Computed values

| Compound | Space group | Method | States at the Fermi level [per eV per atom] |
|---|---|---|---|
| Sn₂MgLa | P4/mmm | r²SCAN | 0.56 |
| SnGa₂La | P4/mmm | r²SCAN | 0.56 |